## single Rh adatom on a free-standing pristine 1T-PtS2 monolayer, at the transition state for passing through
r²SCAN+rVV10 results
energy required to deform the sheet: 5.75 eV

## single Ca adatom on a free-standing pristine 1H-MoTe2 monolayer, at the transition state for passing through
r²SCAN+rVV10 results
energy required to deform the sheet: 4.74 eV

## single Pd atom on freestanding h-BN monolayer with a 21.8° tilt grain boundary of pentagon-heptagon (5-7) pairs containing N-N bonds, at the transition state for passing through
r²SCAN+rVV10 results
energy required to deform the sheet: 8.04 eV

## one Re atom on a free-standing 1H-MoS2 monolayer with a top-bottom S vacancy pair at the closest possible separation, at the transition state for passing through
r²SCAN+rVV10 results
energy required to deform the sheet: 4.21 eV